{"formula": "tetragonal Ba2LaCu2TaO9", "sg": "P4/mmm", "xc": "r²SCAN", "rigidity modulus [GPa]": 96, "modulus of elasticity [GPa]": 239}
{"formula": "orthorhombic SrHfO3", "sg": "Pnma", "xc": "r²SCAN", "bulk modulus [GPa]": 167}
{"formula": "orthorhombic CaPtIn2", "sg": "Cmcm", "case": "(170) slab", "xc": "r²SCAN", "surface energy [J/m2]": 0.88}
{"formula": "InAl(BO3)2", "sg": "R-3", "xc": "evGW0 from r²SCAN", "evGW0 direct band gap [eV]": 7.49}
{"formula": "K2NiF4-type Sr2VO4", "xc": "r²SCAN", "formation enthalpy [eV atom⁻¹]": -3.04}
{"formula": "tetragonal Sc2MgCu2", "sg": "P4/mbm", "case": "(111) slab", "xc": "r²SCAN", "surface energy [J/m2]": 1.39}
{"formula": "orthorhombic ThP2O7", "sg": "P2_12_12_1", "xc": "r²SCAN", "magnetization M [μB/atom]": 0.00}
{"formula": "orthorhombic Y6ThSe8", "sg": "Cmmm", "xc": "r²SCAN", "bulk modulus [GPa]": 72}